Simulation summary

We ran PBEsol+DMFT on Mn3SeO8 in P2 (remark: not the ground state) and found that its largest lasting magnetic moment of any d shell in the paramagnetic regime is 2.955 μ_B and its largest unscreened (instantaneous) d-shell local moment is 3.151 μ_B.
We ran PBEsol+DMFT on ScFe₂Ga₄ intermetallic in I4/mmm, no. 139 and found that its largest lasting magnetic moment of any d shell in the paramagnetic regime is 1.294 μ_B, its largest unscreened (instantaneous) d-shell local moment is 2.086 μ_B and its quasiparticle mass enhancement 1/Z is 3.101.
When Ba₂RhPdSn₄ intermetallic in Amm2, no. 38 (pressurized to 1.5 GPa) is calculated with PBEsol+DMFT, the largest lasting magnetic moment of any d shell in the paramagnetic regime is 0.033 μ_B, the largest unscreened (instantaneous) d-shell local moment is 1.091 μ_B and the quasiparticle mass enhancement 1/Z is 1.022.
We ran PBEsol+DMFT on YRu₂GeSi in I4mm, no. 107 and found that its largest lasting magnetic moment of any d shell in the paramagnetic regime is 0.065 μ_B, its largest unscreened (instantaneous) d-shell local moment is 1.435 μ_B and its quasiparticle mass enhancement 1/Z is 1.087.